crystal  system  theory  remark  result
bare cubic TaN(100), distorted  C atom (bonded to 3 H and C) of intact adsorbed Pt(MeCp)Me3, coverage 0.65 per nm²  r²SCAN ΔSCF on r²SCAN+rVV10 geometries  not checked against measurements; the thin slab distorts; the surface is metastable, as it has a lower form; partly dissociated, with a bond stretched by over 18%; the slab is probably too thin, so it may be 0.4 eV off  initial-state part of the C 1s shift (relative to C bonded to 3 H and C in gaseous Pt(MeCp)Me3, after adding the adsorbate-free surface's work function) -0.29 eV
hydroxylated hexagonal La2O3(0001) (10.0 OH/nm²)  C atom (in C2H5Zn; bonded to 2 H, C and Zn) of the adsorbed product of the step O-H* + ZnEt2 → O-ZnEt* + C2H6, surface coverage 0.83 nm⁻²  r²SCAN ΔSCF on r²SCAN+rVV10 geometries  not checked against measurements; one of several forms of this termination; the surface is metastable, as it has a lower form; the product may have lower forms  ΔE_i for C 1s relative to C bonded to 2 H, C and Zn in gaseous ZnEt2 -1.12 eV